Simulation summary

Formula; Symmetry; Theory; Lattice parameter a [Å]; c lattice constant [Å]; Mass density [g/cm^3]; Mean NN distance [Å]
Ga4NP2As; R3m; r2SCAN meta-GGA; 3.744; 36.70; 4.805; 2.218